Computed values

Crystal & Case & Functional & Remark & Elastic constant C11 [GPa] & Elastic constant C22 [GPa] & Elastic constant C33 [GPa] & Elastic constant C23 [GPa] & Elastic constant C13 [GPa] & Elastic constant C12 [GPa] \\
\hline
polar orthorhombic (Pca21) ZrO2 with Ge on 6.25% of the cation sites and Ti on 6.25% of the cation sites & stress-free, one quasi-random Zr28Ge2Ti2O64 cell, single domain, axis 1 the long one and 3 along the polarization as counted from fluorite & DFT-r2SCAN & not checked against measurements; the polar phase is strongly distorted & 235 & 377 & 366 & 139 & 66 & 114 \\
HfO2:La (Pca2₁, 6.25% cation-site substitution, 1.56% of O sites vacant for charge balance) & (111)-oriented film, ε = +3% (biaxial), one Hf30La2O63 special quasirandom structure, monodomain, x1 along the long cell axis, x3 along P referenced to fluorite & DFT (LDA) & not checked against measurements & 250 & 342 & 349 & 101 & 66 & 80 \\